Computed values

BC₃Co₈ (C2/m), FM state | r²SCAN (remark: doubtful) | enthalpy of formation: 0.17 eV/atom
Ba₂HgIrN (P4/mmm) | MACE-MPA-0 (machine-learned potential) | enthalpy of formation: -0.46 eV/atom
AuGaNiPd₃ (P6̄m2) | optPBE-vdW | enthalpy of formation: -0.17 eV/atom
AgAl₅Ni₄ (P4/mmm) | MS-PBEl (remark: doubtful: it includes the strain energy of another functional's geometry) | enthalpy of formation: -0.59 eV/atom
MgPbSnTe₃ (Imm2) | PET-OMat-S (machine-learned potential) | enthalpy of formation: -0.49 eV/atom
MgRhRuZr (P4̄2m) | BEEF-vdW (remark: doubtful: it includes the strain energy of another functional's geometry) | enthalpy of formation: -0.57 eV/atom
L12 NiPt₃ (Pm3̄m) | GGA-PBEsol | enthalpy of formation: -0.06 eV/atom
BiCd₂InO₆ (R3) | r²SCAN | enthalpy of formation: -1.33 eV/atom
CaSSeY (P4mm) | r²SCAN | enthalpy of formation: -2.25 eV/atom
MgBeHg4Se6 (P3m1) | GGA-PBEsol | enthalpy of formation: -0.40 eV/atom
C₆H₁₈F₂N₂Pd (C2/m) | r2SCAN+rVV10 | enthalpy of formation: -0.40 eV/atom
AsC₂Nb₄Zn (P6̄m2) | DFT-LDA (remark: doubtful: it includes the strain energy of another functional's geometry) | enthalpy of formation: -0.58 eV/atom
double perovskite AlH₆K₂Li | HSE | enthalpy of formation: -0.30 eV/atom
SrHOCl (P63mc) | SevenNet-0 (machine-learned potential) | enthalpy of formation: -2.20 eV/atom
Ga₂MgTe₄ (Ama2) | revTPSS | enthalpy of formation: -0.44 eV/atom
AgAuGa₂Sm (P4/nmm) | GGA-PBEsol | enthalpy of formation: -0.47 eV/atom